DFT results

crystal, space group, system, theory, remark, result, observed
MgSnO3, Pna21, -, HSE, -, computed band gap Eg 4.12 eV, "MgSnO3 (phase not stated): optical gap = 3.38 eV (film, direct allowed, spray-deposited from 1:1 Mg:Sn solution, annealed at 500 C, Tauc plot)"
Y3AlO6, Cmc21, -, HSE, -, E_form -3.58 eV per atom, -
Cu2 Se3 Si1, Cc, -, DD-RSH-CAM with spin-orbit coupling, -, computed band gap Eg 1.78 eV, -
pyrochlore dysprosium stannate, -, -, HSE, 4f moments left out, net spin moment 0.00 μ_B/atom, -
intermetallic FeIr₇, Fm3̄m, -, "r²SCAN, with independent particles", -, film extinction coefficient at 365 nm 3.89; refractive index n of the film at 365 nm 1.86, -
ordered Mg₀.₅Zn₀.₅S, Pna2₁, "temperature: 300, bands: hse06, carriers: holes, doping: 19", perturbation theory (r²SCAN), -, optical dielectric constant (AMSET input) 4.5, -
Ge1 Na2 S3, P2₁/c, -, "AMSET without the carriers' screening of phonons (r²SCAN's bands fitted to HSE06's, with spin-orbit coupling)", -, "relative contribution of polar optical phonons to electron scattering in the pure crystal at 600 K 98 %; best-to-worst-axis S²σ ratio at 600 K from AMSET, at the electron concentration that maximizes the best-axis S²σ 1.7; n-type PF_max at 600 K (AMSET, best axis) 1.8 μW/(cm K²); electron conductivity σn at 600 K (10¹⁹ electrons/cm³, AMSET) 6 S/cm; electron mobility at n = 10¹⁹ cm⁻³ and 600 K (AMSET) 4 cm²/Vs", -
Hg1 O4 Te1, P2/c, -, "HSEsol, of the electrons alone, at long wavelengths", -, index of refraction 1.965; birefringence Δn 0.218, -
magnesium hexafluorostannate, R3̄, treated as non-magnetic, r²SCAN, -, mean atomic volume 13.3 Å^3/atom, -
C40 molybdenum disilicide, -, (0001) facet, r²SCAN, -, surface formation energy 2.12 J/m², -
lutetium indium oxide (LuInO₃), Ibca, temperature: 300, Boltzmann equation in r²SCAN, -, "average κL (r2SCAN, 300 K) 10.35 W/m-K; lattice thermal conductivity along the least conductive direction at 300 K (BTE, r2SCAN) 9.72 W/m-K; ratio of largest to smallest principal lattice thermal conductivity at 300 K from the phonon Boltzmann equation at the r²SCAN level 1.13; average frequency-normalised phonon linewidth at 300 K (Boltzmann transport, r2SCAN) 1.75 %; off-diagonal fraction κOD/κL at 300 K (BTE, r2SCAN) 6.26 %", -
HfTiN2, P4/mmm, -, r²SCAN+rVV10, -, variation of reflectance R with polarisation at 633 nm 5 points, -
Ba3 C3 N3 Rh1, P6₃/m, -, "AMSET without the carriers' screening of phonons (r²SCAN's bands fitted to HSE06's, with spin-orbit coupling)", -, "p-type carrier mobility at 600 K computed with AMSET 1 cm²/Vs; maximum p-type power factor at 600 K from AMSET 4.5 μW/(cm K²); S (AMSET, p = 10¹⁹ cm⁻³, T = 600 K) 539 μV/K; p-type zT_max at 600 K for an assumed κ_lat 0.24; AMSET-calculated p-type mobility at 600 K along the axis with the second-highest mobility 1 cm²/Vs; 1/τ_POP (holes, pure crystal, 600 K) 582.5 per ps", -
half-Heusler MgCuBi, F-43m, -, GGA-PBEsol, -, B0 65 GPa, -
barium metatantalate, Pbam, -, r²SCAN, -, B0 137 GPa, -
thallium platinum selenide (TlPt₂Se₃), P3̄m1, -, Boltzmann equation in the hybrid HSE06, -, wave-like tunneling fraction of κL at 300 K from the Boltzmann transport equation with HSE06 6.16 %; κL anisotropy (max/min) at 300 K from the HSE06 phonon BTE 13.49; smallest principal value of the HSE06 BTE lattice thermal conductivity tensor at 300 K 0.24 W/m-K; HSE06 mean relative line width of the phonon modes at 300 K from the Peierls-Boltzmann equation 1.79 %; Tr(κph)/3 at 300 K at the HSE06 level 2.25 W/m-K, -